Within PBE0, CaSr2NSb (P4/mmm) (remark: doubtful: it includes the strain energy of another functional's geometry) is found to have an energy of mixing from Ca3NSb and Sr3NSb in the Pm-3m structure of 14.62 meV/atom.